First-principles data

We ran optB88-vdW//rev-vdW-DF2 on the reaction NiCp(NO)* → Ni(cyclo[CCHCHCHCH])(NO)* + H* on Ni/Si-terminated NiSi(111) precovered with 2.6 Si per nm² (1.16 nm² cell) (remark: the same calculation in rev-vdW-DF2 missed its lab check on clean surfaces' barriers) and found that its TS energy vs. gas-phase reactant is -0.63 eV.
We ran RPBE//rev-vdW-DF2 on the reaction Rh(hfac)(CO)2* → Rh(CO)2* + hfac* on Rh(211) precovered with 5.6 NH per nm² (1.78 nm² cell, hfac: hexafluoroacetylacetonate) (remark: a lower path may have been missed; DFT didn't follow the whole path; the top lies below the separated reactants or products) and found that its TS energy vs. gas-phase reactant is 0.18 eV.
We ran r2SCAN+rVV10//rev-vdW-DF2 on the reaction CH3CHCH2* → CH2CHCH2* + H* on Ni-terminated δ-Ni2Si(100) (axes b < a < c) precovered with 13.4 Si per nm² (1.05 nm² cell) (remark: the same calculation in rev-vdW-DF2 missed its lab check on clean surfaces' barriers; the barrier may be too high, as the path starts above the reactants' lowest state; the surface itself rearranges) and found that its TS energy vs. gas-phase reactant is -0.64 eV and its ΔΔE_TS (covered − clean, each vs. gas phase) is 0.27 eV.
When the reaction Ru(hfac)2(CO)2* → Ru(hfac)(CO)2* + hfac* on Ru(0001) precovered with 0.6 hfac per nm² (1.59 nm² cell, hfac: hexafluoroacetylacetonate) is calculated with RPBE//rev-vdW-DF2 (remark: any barrier to entering the layer is left out; DFT didn't follow the whole path), the TS energy vs. gas-phase reactant is 1.66 eV.
We ran RPBE//rev-vdW-DF2 on the dissociation of adsorbed Mo(CH₂CHCHCH₂)₃ into adsorbed Mo(CH₂CHCHCH₂)₂(CH₂CHCCH₂) and H on O-precovered Mo(110) (11.4 O atoms per nm²) (1.75 nm² cell) (remark: the layer has a lower arrangement that the search missed; the barrier may be far too high, as the path may not begin at the reactant's lowest pose; the layer rearranges into a higher form than its reference, and a lower one may exist; any barrier to entering the layer is left out) and found that its TS energy vs. gas-phase reactant is 1.42 eV.
When the dissociation step Ir(CH₂CHCH₂)₃(ad) → Ir(CH₂CHCH₂)₂(ad) + CH₂CHCH₂(ad) on Ir(111) precovered with 1.9 × 10¹⁴ CH₂CHCH₂/cm² (1.61 nm² cell) is calculated with optB88-vdW//rev-vdW-DF2 (remark: the same calculation in rev-vdW-DF2 missed its lab check on clean surfaces' barriers; any barrier to entering the layer is left out), the TS energy vs. gas-phase reactant is -0.60 eV.
When the reaction Co(CH2CHCH2)(CO)3* → Co(CO)3* + CH2CHCH2* on Si-terminated CoSi2(111) precovered with 5.4 CH3 per nm² (1.49 nm² cell) is calculated with r2SCAN+rVV10//rev-vdW-DF2 (remark: the same calculation in rev-vdW-DF2 missed its lab check on clean surfaces' barriers; the barrier may be far too high, as the path may not begin at the reactant's lowest pose; the surface itself rearranges; a lower path may have been missed), the TS energy vs. gas-phase reactant is 0.29 eV.
We ran optB88-vdW//rev-vdW-DF2 on the reaction PtCl2(CO)2* → PtCl2(CO)* + CO* on Si-terminated PtSi(011) (axes b < a < c) precovered with 15.8 Si per nm² (1.58 nm² cell) (remark: the same calculation in rev-vdW-DF2 missed its lab check on clean surfaces' barriers; the search may have missed a lower arrangement of the layer; only an estimate, as no saddle converged) and found that its TS energy vs. gas-phase reactant is -1.21 eV.
When the reaction Al(CH3CH(CH2)CH3)3* → Al(CH3CH(CH2)CH3)2* + CH3CH(CH2)CH3* on Al/Ni-terminated NiAl(110) precovered with 1.2 iPr-dad per nm² (1.64 nm² cell, iPr-dad: 1,4-diisopropyl-1,4-diazabutadiene) is calculated with rev-vdW-DF2 (remark: this method missed its lab check on clean surfaces' barriers; any barrier to entering the layer is left out), the TS energy vs. gas-phase reactant is -0.60 eV.
We ran optB88-vdW//rev-vdW-DF2 on the reaction AlH3(N(CH3)3)* → AlH3* + N(CH3)3* on Al-terminated Al3Ta(110) precovered with 7.2 Cl per nm² (1.4 nm² cell) (remark: the same calculation in rev-vdW-DF2 missed its lab check on clean surfaces' barriers; the layer has a lower arrangement that the search missed; the surface itself rearranges; may include a further rebuilding of the surface; further bonds break past the saddle) and found that its TS energy vs. gas-phase reactant is -0.34 eV and its ΔΔE_TS (covered − clean, each vs. gas phase) is 0.64 eV.
When the loss of one I atom from adsorbed SiF₂I₂ to the Si/Ti-terminated Ti₅Si₃(0001) surface, leaving SiF₂I* and I* is calculated with optB88-vdW//rev-vdW-DF2 (remark: the same calculation in rev-vdW-DF2 missed its lab check; the program warned about an electronic state; it probably has a faster way to split), the TS energy vs. gas-phase reactant is -2.56 eV.
When the elementary step Al(CH3)2(Cp)* -> Al(CH₃)₂* + (Cp)* on the Al/Ru-terminated RuAl(110) slab is calculated with rev-vdW-DF2 (remark: this method missed its lab check; further bonds break past the saddle), the TS energy vs. gas-phase reactant is -2.61 eV.
When the reaction HI* → H* + I* on Si-terminated NbSi2(10-12) precovered with 5.2 I per nm² (1.53 nm² cell) is calculated with rev-vdW-DF2 (remark: this method missed its lab check on clean surfaces' barriers; the surface itself rearranges; any barrier to entering the layer is left out; the saddle is mainly another motion than the bond's breaking), the TS energy vs. gas-phase reactant is -0.38 eV.
When the elementary step SiF₃N(CH₃)₂* + * → SiF₂N(CH₃)₂* + F* on Mo₅Si₃(110) with Si termination is calculated with RPBE//rev-vdW-DF2, the TS energy vs. gas-phase reactant is 1.59 eV.
We ran rev-vdW-DF2 on the reaction NiCp(NO)* → Ni(NO)* + (Cp)* on Si-terminated NiSi2(111) precovered with 7.8 Cl per nm² (1.15 nm² cell) (remark: this method missed its lab check on clean surfaces' barriers; the surface itself rearranges; the layer rearranges into a higher form than its reference, and a lower one may exist; any barrier to entering the layer is left out; only an estimate, as no saddle converged) and found that its TS energy vs. gas-phase reactant is 0.74 eV.
When WOF₄(ads) → WF₄(ads) + O(ads) on tetragonal WSi₂(112) (Si termination, Si precoverage 14.5 nm⁻²) (1.24 nm² cell) is calculated with RPBE//rev-vdW-DF2 (remark: the search may have missed a lower arrangement of the layer; only an estimate, as no saddle converged), the TS energy vs. gas-phase reactant is 0.96 eV.
When chlorine loss from adsorbed SiH₂Cl₂ (SiH₂Cl₂* → SiH₂Cl* + Cl*) on the Si-terminated C54-TiSi₂(111) slab carrying 10.3 preadsorbed CH₃/nm² (1.36 nm² cell) is calculated with RPBE//rev-vdW-DF2 (remark: the layer has a lower arrangement that the search missed; the surface itself rearranges; the layer rearranges into a lower form than its reference; may include a further rebuilding of the surface; the barrier may be too low, as DFT didn't follow the whole path), the TS energy vs. gas-phase reactant is 3.18 eV.
We ran rev-vdW-DF2 on SiH₂I₂* → SiH₂I* + I* on F-precovered, Si-terminated Mo₃Si(110) (14.8 F/nm²) (1.35 nm² cell) (remark: this method missed its lab check on clean surfaces' barriers; the layer has a lower arrangement that the search missed; the surface itself rearranges; counts from the reactant's rearranged layer; the top may be too high, as its layer is in a higher form than the reactant's; may include a further rebuilding of the surface; only an estimate, as no saddle converged) and found that its TS energy vs. gas-phase reactant is 1.87 eV.
We ran optB88-vdW//rev-vdW-DF2 on the reaction AlH3(N(CH3)3)* → AlH2(N(CH3)3)* + H* on Al/Rh-terminated RhAl(110) precovered with 11.9 F per nm² (1.01 nm² cell) (remark: the same calculation in rev-vdW-DF2 missed its lab check on clean surfaces' barriers; the layer has a lower arrangement that the search missed; the saddle has no imaginary mode on a rigid slab; the surface itself rearranges; counts from the reactant's rearranged layer; may include a further rebuilding of the surface; any barrier to entering the layer is left out; the saddle is mainly another motion than the bond's breaking) and found that its TS energy vs. gas-phase reactant is -3.93 eV.
When CoH(PF₃)₄* → CoH(PF₃)₃* + PF₃* on Co/Si-terminated CoSi(100) with 14.1 Si/nm² preadsorbed (1.56 nm² cell) is calculated with RPBE//rev-vdW-DF2, the TS energy vs. gas-phase reactant is 2.15 eV.
We ran optB88-vdW//rev-vdW-DF2 on the reaction Al(CH3)3* → Al(CH3)2* + CH3* on Al-terminated γ-TiAl(110) precovered with 6.6 I per nm² (1.37 nm² cell) (remark: the same calculation in rev-vdW-DF2 missed its lab check on clean surfaces' barriers; the saddle has no imaginary mode on a rigid slab; the surface itself rearranges; the layer rearranges into a higher form than its reference, and a lower one may exist; may include a further rebuilding of the surface; getting through the layer probably has a higher barrier) and found that its TS energy vs. gas-phase reactant is 1.47 eV.